Computed values

Compound; Space group; System; Method; Remark; Result
Co2FeAl; Fm-3m; -; G₀W₀@PBEsol; -; "electron lifetime at 2 eV (G0W0 on PBEsol) 4.4 fs; electron inelastic mean free path at 2 eV (G0W0 on top of PBEsol) 3.9 nm; electron inelastic mean free path at 5 eV (G0W0 on top of PBEsol) 1.1 nm; G0W0/PBEsol hot-hole lifetime at 2 eV 5.5 fs; hot-hole inelastic scattering length at 2 eV by G0W0 starting from PBEsol 0.8 nm; majority-to-minority electron IMFP ratio λ↑/λ↓ at 2 eV from G₀W₀ with a PBEsol starting point 4.7"
ordered ZnSiAs0.5P1.5; C2; temperature: 600, bands: hse06, carriers: holes, doping: 19; AMSET without the carriers' screening of phonons (r2SCAN's bands fitted to HSE06's, without spin-orbit coupling); -; "S (AMSET, p = 10¹⁹ cm⁻³, T = 600 K) 406 uV/K; peak thermoelectric power factor (PF) for holes along the most favorable axis calculated with AMSET at 600 K 53.6 μW/(cm K²); ratio of the maximum p-type power factor along the best axis to the worst-axis power factor at the same carrier concentration (AMSET, 600 K) 1.2"
Ba2AmTiO6; P4/mmm; -; DFT (r2SCAN); -; E_form -3.19 eV/atom
NbVCo; Cmcm; -; DFT (r2SCAN); -; cell volume per atom 13.8 A^3/atom
Rb3Cd4; Cmcm; -; r2SCAN, for the best-conducting or the mean polarisation; -; energy of the lowest-lying plasmon mode for the most conducting or the mean polarization 6.28 eV
YNb2Al4; I4/mmm; (103) surface; DFT (r2SCAN); -; specific surface energy 1.95 J m⁻²
Nd2SnTe; I4_1/amd; -; hybrid DFT (HSE06); 4f moments left out; magnetic moment 0.00 μB per atom
orthorhombic perovskite lanthanum scandate; -; gap: HSE06, wavelength: 589, thickness: 500; r2SCAN with independent particles and HSE06's gap, where absorption reaches 1 per μm; -; E(α = 1 μm⁻¹) 6.05 eV
YFe8Al4; I4/mmm; -; DFT (r2SCAN); -; E_form -0.18 eV/atom
Ta4Tc; I4/m; -; DFT (r2SCAN); -; "calculated density 15.88 g/cc; decomposition energy (negative if stable) 17 meV per atom; crystal binding energy relative to isolated atoms 7.87 eV/atom; DOS at the Fermi level 0.76 per eV per atom"
MgZrN2; I41/amd; -; a calculation of effective masses (r2SCAN on HSE06's structure, without spin-orbit coupling); -; "electron density-of-states effective mass 0.39 m_0; hole DOS mass 1.28 m_0; average hole effective mass 0.59 m_0; minimum CB to CB+1 separation ΔE_min around the CBM 1.91 eV; lightest principal electron mass 0.21 m_0; largest principal value of the conduction-band effective mass tensor 1.50 m_0"
PbY3N2; P63/mmc; -; Ziman's formula (on r2SCAN's electron-phonon coupling, with PBEsol's spin-orbit correction); -; phonon-limited TCR at 300 K 0.378 % per K